Calculated properties

| Crystal | Symmetry | Case | Method | Remark | Result |
|---|---|---|---|---|---|
| Y6Al2N | Fm-3m | (1 1 1) surface, d_slab = 5.5 Å | r²SCAN+SOC | - | mean density of states in a window of roughly ±0.2 eV centred on E_F 1.215 states/eV per atom |
| Zr2TiZn3 | - | film, in (101) orientation,, approx. thickness: 12 Å, orientation: {310} (parent cubic basis) | DFT-PBEsol | doubtful: the cells may be in different spin or electronic states, so their differences needn't come from the stated change | mean density of states in a window of roughly ±0.2 eV centred on E_F 0.933 states/eV per atom |
| WPd4Au | Pmmm | (1 1 0) surface, d_slab = 6.8 Å | HSE12 | - | mean density of states in a window of roughly ±0.2 eV centred on E_F 0.403 states/eV per atom |
| InSn | P-6m2 | (11-20) surface, d_slab = 9.7 Å | HSE12 | doubtful | mean density of states in a window of roughly ±0.2 eV centred on E_F 0.479 states/eV per atom |
| TiIrAl2 | I-4m2 | - | vdW-DF-cx | - | mean density of states in a window of roughly ±0.2 eV centred on E_F 0.462 states/eV per atom; Fermi velocity averaged over the Fermi surface 4.402 10⁵ m/s |
| TaVMo | P4/nmm | (1 0 0) surface, d_slab = 6.2 Å | DFT-PBEsol | - | mean density of states in a window of roughly ±0.2 eV centred on E_F 1.057 states/eV per atom |
| Ca3Mg2Al7 | - | film, in (100) orientation,, thickness ≈ 14 Å, indices referred to the ordered cell, Sn substituted for the outermost Al | SCAN+rVV10 | doubtful: a label or description may not fit the structure that was computed | mean density of states in a window of roughly ±0.2 eV centred on E_F 0.391 states/eV per atom |
| SrMgPt2Sn | I-4m2 | (100) surface, 6.5 Å film | TM | - | mean density of states in a window of roughly ±0.2 eV centred on E_F 0.527 states/eV per atom |
| Ag2Te2S | C2/m | - | DFT (LDA) | - | mean density of states in a window of roughly ±0.2 eV centred on E_F 0.425 states/eV per atom |
| La4YGa5 | P4/mmm | (1 0 1) surface, d_slab = 14.4 Å | SOGGA | - | mean density of states in a window of roughly ±0.2 eV centred on E_F 0.756 states/eV per atom |
| La2ScZn | P4mm | (1 1 0) surface, d_slab = 5.0 Å | DFT-r2SCAN | - | mean density of states in a window of roughly ±0.2 eV centred on E_F 1.203 states/eV per atom |
| Cu3Au-type Pt3Sn | - | (3 1 1) surface, d_slab = 7.2 Å | DFT-r2SCAN | - | mean density of states in a window of roughly ±0.2 eV centred on E_F 0.657 states/eV per atom |
| NiGe | P6/mmm | (10-10) surface, 10.0 Å film | WC | - | mean density of states in a window of roughly ±0.2 eV centred on E_F 0.681 states/eV per atom |
| BaSrCuGe | R3m | (11-20) surface, d_slab = 10.8 Å | DFT (LDA) | - | mean density of states in a window of roughly ±0.2 eV centred on E_F 0.708 states/eV per atom |
| La5RuTe4 | I4/m | (0 0 1) surface, d_slab = 6.4 Å | DFT-r2SCAN | - | mean density of states in a window of roughly ±0.2 eV centred on E_F 0.810 states/eV per atom |
| Heusler TaNi2Ga | - | (1 1 0) surface, d_slab = 10.4 Å | SCAN+rVV10 | - | mean density of states in a window of roughly ±0.2 eV centred on E_F 0.605 states/eV per atom |
| Ir3Al4 | R-3m | (0001) surface, 6.7 Å film | r²SCAN+rVV10+SOC | - | mean density of states in a window of roughly ±0.2 eV centred on E_F 0.403 states/eV per atom |
| Hf2RhZn | - | film, in (110) orientation,, approx. thickness 9 Å, Au instead of the outermost Rh | HSEsol | - | mean density of states in a window of roughly ±0.2 eV centred on E_F 0.758 states/eV per atom |
| LaPt2B2C | I4/mmm | (100) surface, 3.8 Å film | MVS | - | mean density of states in a window of roughly ±0.2 eV centred on E_F 0.332 states/eV per atom |
| PtNi4 | I4/m | (1 1 0) surface, d_slab = 4.0 Å | rMS-RPBEl | - | mean density of states in a window of roughly ±0.2 eV centred on E_F 1.239 states/eV per atom; spin polarization near the Fermi level -58.37 %; maximum atom-resolved spin moment 0.956 μB |
| SrRhNiGa2 | I-4m2 | (1 0 0) surface, d_slab = 6.2 Å | DFT-PBEsol | - | mean density of states in a window of roughly ±0.2 eV centred on E_F 0.561 states/eV per atom |
| RuCo2CuAl4 | I4/mmm | (1 0 0) surface, d_slab = 9.8 Å | DFT-PBEsol | - | mean density of states in a window of roughly ±0.2 eV centred on E_F 0.552 states/eV per atom; spin polarization near the Fermi level -3.78 %; maximum atom-resolved spin moment 0.673 μB |
| LuAg4 | I4/m | (110) surface, 9.4 Å film | r²SCAN+SOC | - | mean density of states in a window of roughly ±0.2 eV centred on E_F 0.391 states/eV per atom |
| TiMnIrZn | - | (110) film, about 8 Å thick | DFT-r2SCAN | doubtful | mean density of states in a window of roughly ±0.2 eV centred on E_F 0.433 states/eV per atom; spin polarization near the Fermi level 1.60 %; maximum atom-resolved spin moment 3.855 μB |